Simulation summary

When AgZr3 (P-6m2, No. 187) is calculated with DFT-LDA, the formation energy is 0.03 eV/atom.

When Na2AcLaSe4 (P2/m, No. 10) (keeping the Na2AcYSe4 lattice) is calculated with DFT (PBEsol) (remark: without LO-TO splitting), the highest zone-center phonon frequency is 183 cm-1.